Within r2SCAN+D3(BJ)-ATM, a silver-for-strontium substitution in tetragonal distrontium stannate [P42/ncm] (1 out of 8) is found to have a M_tot per cell of 1 Bohr magnetons and a maximum site-projected spin moment of 0.312 Bohr magnetons.

Within DFT-PBEsol, the (11-20) surface of BaPdAgZn [R3m] (9.0 Å film) is found to have a surface energy γ of 0.80 J m-2.

a (100)-oriented orthorhombic B3W2 surface [Imm2] (film thickness 6.1 Å) was studied in N12, where its mean density of states in a window of roughly ±0.2 eV centred on EF equals 0.307 states/eV per atom.

orthorhombic AlGa4InRb4 [Imm2] was studied in DFT-HSE06, where its average bond length from Ga to its 4 closest atoms equals 2.739 angstrom.

Within DFT-r2SCAN, neutral xenon at an interstitial site in trigonal Au2NiSb6 [P-31m] (27-atom simulation cell) is found to have a greatest distance moved by any host atom of 0.370 angstrom.

Within DFT-r2SCAN, Zn2PbTe4 [Fmm2] is found to have a mean density of states in a window of roughly ±0.4 eV centred on EF of 0.275 states/eV per atom.

Within DFT-r2SCAN, a (10-10)-oriented rhombohedral Ni3PdSc4 surface [R-3m] (film thickness 3.9 Å) is found to have a mean density of states in a window of roughly ±0.2 eV centred on EF of 0.746 states/eV per atom.

A manganese-for-iridium substitution in L12 Ir3Ta (1 out of 24) was studied in DFT-HSE06, where its mean density of states in a window of roughly ±0.4 eV centred on EF equals 0.240 states/eV per atom, its DOS spin polarization near EF equals 5.47 % and its maximum site-projected spin moment equals 3.843 Bohr magnetons.